Q: What does PET-OMAD-S (machine-learned potential) give for monoclinic In₂AlBSb₄ (No. 8)?
A: The elastic Debye temperature is 225.1 K.

Q: What does PET-OMAD-S+D3(BJ) (machine-learned potential) give for tetragonal lanthanum oxyfluoride?
A: The elastic Debye temperature is 443.9 K.

Q: What does r2SCAN+rVV10 give for tetragonal zirconium silicate (No. 119)?
A: The elastic Debye temperature is 560.7 K.
Measurements on ZrSiO4 (zircon, metamict) find a Debye temperature of 607.5 K (single crystal, 298 K, from elastic constants, metamict (radiation-damaged), another sample, Hill average, ultrasonic pulse).

Task: estimate the PBEsol result for trigonal Cu₂BiGaO₄ (No. 164).
Answer: elastic Debye temperature 268.5 K

Q: What does rVV10 give for SrCaTe2 (P4/mmm)?
A: The elastic Debye temperature is 226.4 K.

Q: What does PET-MAD-S 1.6 (machine-learned potential) give for monoclinic SnGe₂Si₃N₈ (No. 6)?
A: The elastic Debye temperature is 631.8 K.

Task: estimate the PBEsol result for tetragonal KNaSe (No. 129).
Answer: elastic Debye temperature 219.3 K

Task: estimate the LDA result for monoclinic Sc₂InAlN₄ (No. 10).
Answer: elastic Debye temperature 741.4 K